First-principles data

Within HSE06@PBE, CdTe(110) surface (14.0 Å film) is found to have a theoretical energy gap of 1.77 eV. Experimentally, bulk CdTe (zincblende, F-43m) has a band gap of 1.4 eV.
The (010) surface plane of sinoite (Si2N2O) (5.5 Å film) was studied in DFT-PBEsol, where its ionisation energy equals 6.40 eV.
The (100) surface of InGaAlSb3 (Imm2) (8.9 Å film) was studied in PBE+D3 (remark: doubtful: it includes the strain energy of another functional's geometry), where its specific surface energy equals 0.58 J/m2.
Within MACE-MPA-0 (machine-learned potential), the (100) surface of Al2NP (P-4m2) (12.4 Å film) is found to have a specific surface energy of 0.87 J/m2.
Within DFT-PBE, Mn-site Sb (Sb_Mn) in rhombohedral MnSe (R-3m, rhombohedral) (1 in 14) is found to have a unit-cell edge length a of 3.846 Å, a cell parameter along the c axis of 9.394 Å, a mean dopant–neighbour distance over the 6 closest atoms of 2.851 Å and an atomic volume change ΔΩ/Ω0 of 2.071 %.
A free-standing 2D crystal of Sb2S3 was studied in HSE06@PBE, where its theoretical energy gap equals 1.86 eV.
Within PBE+D3(BJ), a sheet of BiSb3Te6 (Cm) (2 layers) is found to have an ionisation energy of 4.72 eV.
Within DFT-PBEsol, triclinic Ba3SrSn4O8 (P1, triclinic) is found to have a formation energy of -2.08 eV atom⁻¹.
Within DFT-PBE, Mg2Al3InS8 (R-3m) is found to have a VRH shear modulus G of 32.57 GPa, a polycrystalline Young's modulus (Hill) of 85.32 GPa, a maximum zone-centre phonon frequency ω_max of the modelled cell of 384.1 1/cm and an alloy formation enthalpy from the Fd-3m parent compounds MgIn2S4 and MgAl2S4 of 13.28 meV atom⁻¹.
Ru3Sb (Pm-3m) was studied in DFT-PBE (remark: doubtful: it includes the strain energy of another functional's geometry), where its formation energy equals 0.34 eV atom⁻¹.
Within DFT-PBE, the (101) surface plane of cooperite (PtS) (12.1 Å film) is found to have an ionisation energy of 5.27 eV.
Within DFT-PBEsol, tetragonal GeSc2Te4(100) surface (I-4m2, tetragonal) (11.7 Å film) is found to have a specific surface energy of 0.30 J/m2.
Within r2SCAN+rVV10, a free-standing 2D crystal of triclinic MnSb2F12 (P-1, triclinic) (1 layer) is found to have an ionisation energy of 8.39 eV.
C-site P (P_C) (site 1 of 3) in trigonal Ge2Si3C3Sn2 (P3m1, trigonal) (1 in 9) was studied in DFT (LDA), where its ΔE_sub equals -0.23 eV.
Al substituting for Sn (next to 4 Ge) in Sn3CGe2 (P3m1) (1 in 12) was studied in DFT-PBE, where its electronic density of states near the Fermi level (within about 0.4 eV) equals 0.176 states/eV per atom.
monoclinic Ge3Si3N8 (Pm, monoclinic) was studied in DFT-HSE06, where its theoretical maximum bandgap in the neighbourhood of the Fermi energy equals 5.148 eV and its theoretical energy separation between the highest filled and lowest empty states equals 5.148 eV.